Simulation summary

## Y3Sc2InP6 (P3m1), neutral Y vacancy (site 3 of 3), simulation box of 48 atoms
DFT-r2SCAN results
density of states within about 0.4 eV of the Fermi energy: 0.262 states/eV per atom

## CdGeI4 (Pm)
PBE+D3(BJ) results
calculated E_g^dir: 2.200 eV

## GaAlO3 (R32), neutral Ga vacancy, 40-atom cell
PBEsol+D3(BJ) results
total spin magnetic moment of the cell: 3 μB
largest local spin magnetic moment μ_spin: 0.427 μB

## GaB4N5 (R3m), C substituting for N (site 1 of 5), 6.67% C
DFT-r2SCAN results
lattice parameter along the a axis: 2.675 Å
lattice parameter c: 33.59 Å
average distance from the dopant atom to the nearest neighboring atom: 1.547 Å
lattice volume change on a per-atom basis: 0.275 %

## RuNiGe4 (R-3m), neutral Ru-on-Ni antisite, 24-atom cell, from the pure elements
revPBE results
remark: doubtful: it includes the strain energy of another functional's geometry
energy of formation: 0.5 eV

## Ga5P2As2Sb (Cm), (010) slab, slab thickness = 6.0 Å
DFT (LDA) results
remark: doubtful: it includes the strain energy of another functional's geometry
specific surface energy: 0.8 J/m2

## Fe2CoNi (Cmcm)
PET-OMat-S (machine-learned potential) results
V/N: 11 Å³/atom

## GeCrTe3 (R-3), sheet, number of layers: 2
r²SCAN+D3(BJ) results
largest local spin magnetic moment μ_spin: 3.317 μB